DFT results

Rb4SSe (P4/mmm) by HSE06 hybrid DFT (remark: doubtful) -> hole effective mass (harmonic mean over directions) 2.578 m_0
TiRuAl2 (F-43m, no. 216) by WC -> hole effective mass (harmonic mean over directions) 0.610 m_0